DFT results

With r²SCAN+U, we obtain for NbO₈W₃ (space group Fmmm) a spin-spiral stabilization energy relative to the most stable collinear configuration of 3.7 meV per magnetic atom, a spin-spiral rotation angle per unit length of 185 ° per nm and a spin-spiral period of 19 Å.

With r2SCAN, we obtain for Mo₃Ni₂O₈ (space group P6₃mc) a spin-spiral stabilization energy relative to the most stable collinear configuration of 0.0 meV per magnetic atom, a spin-spiral rotation angle per unit length of 0 ° per nm and a deviation from collinearity of the nearest mutually rotated spins in the spin spiral of 0.00 °.

With r²SCAN+U, we obtain for Mg₇Mn₅O₁₆V₄ (space group P4̄m2) a spin-spiral stabilization energy relative to the most stable collinear configuration of 2.6 meV per magnetic atom, a spin-spiral rotation angle per unit length of 252 ° per nm, a spin-spiral period of 14 Å and a deviation from collinearity of the nearest mutually rotated spins in the spin spiral of 77 °.

Calculations on CuGa₂O₄ (copper(II) gallate) (space group Imma) with r²SCAN+U yield a spin-spiral stabilization energy relative to the most stable collinear configuration of 0.3 meV per magnetic atom.

Calculations on Ba4Ni2ScRuO12 (space group R3m) with r²SCAN+U yield a spin-spiral stabilization energy relative to the most stable collinear configuration of 1.4 meV per magnetic atom, a spin-spiral rotation angle per unit length of 209 ° per nm, a spin-spiral period of 17 Å and a deviation from collinearity of the nearest mutually rotated spins in the spin spiral of 60 °.

With r²SCAN+U, we obtain for Cd4NiO5 (space group R-3m) a spin-spiral stabilization energy relative to the most stable collinear configuration of 0.5 meV per magnetic atom, a spin-spiral rotation angle per unit length of 283 ° per nm, a spin-spiral period of 13 Å and a deviation from collinearity of the nearest mutually rotated spins in the spin spiral of 88 °.

With r²SCAN+U, we obtain for Fe2MoO6 (space group Pbcn) a spin-spiral stabilization energy relative to the most stable collinear configuration of 0.0 meV per magnetic atom, a spin-spiral rotation angle per unit length of 0 ° per nm and a deviation from collinearity of the nearest mutually rotated spins in the spin spiral of 0.00 °.

With r2SCAN, we obtain for Ca₄O₅V (space group R3̄m) a spin-spiral stabilization energy relative to the most stable collinear configuration of 6.0 meV per magnetic atom, a spin-spiral rotation angle per unit length of 361 ° per nm, a spin-spiral period of 10 Å and a deviation from collinearity of the nearest mutually rotated spins in the spin spiral of 60 °.

With r²SCAN+U, we obtain for bixbyite Ti2O3 (space group Ia-3) a spin-spiral stabilization energy relative to the most stable collinear configuration of 0.0 meV per magnetic atom, a spin-spiral rotation angle per unit length of 0 ° per nm and a deviation from collinearity of the nearest mutually rotated spins in the spin spiral of 0.00 °.

Calculations on Rb2CuPd2S4 (space group Pm) with r²SCAN+rVV10 yield a spin-spiral stabilization energy relative to the most stable collinear configuration of 0.9 meV per magnetic atom, a spin-spiral rotation angle per unit length of 236 ° per nm, a spin-spiral period of 15 Å and a deviation from collinearity of the nearest mutually rotated spins in the spin spiral of 68 °.

Calculations on BaGeIrO₆ (space group P3̄1c) with r2SCAN yield a spin-spiral stabilization energy relative to the most stable collinear configuration of 3.7 meV per magnetic atom, a spin-spiral rotation angle per unit length of 470 ° per nm, a spin-spiral period of 8 Å and a deviation from collinearity of the nearest mutually rotated spins in the spin spiral of 60 °.

With r²SCAN+U, we obtain for CuMg₂O₃ (space group Immm) a spin-spiral stabilization energy relative to the most stable collinear configuration of 0.0 meV per magnetic atom, a deviation from collinearity of the nearest mutually rotated spins in the spin spiral of 0.00 ° and a spin-spiral rotation angle per unit length of 0 ° per nm.